The V_Ru–Br complex in Al3Ru2 (space group I4/mmm) (Br coordination: 4 Ru + 5 Al, one Al atom shifted from Al site to Ru site) was studied in r²SCAN (remark: not checked against measurements; the small cell strains the interstitial, raising its energy), where its binding energy of interstitial Br to the vacancy (positive if they attract, without zero-point energy) equals 4.50 eV and its binding energy of interstitial Br to the vacancy (positive if they attract, with zero-point energy) equals 4.50 eV.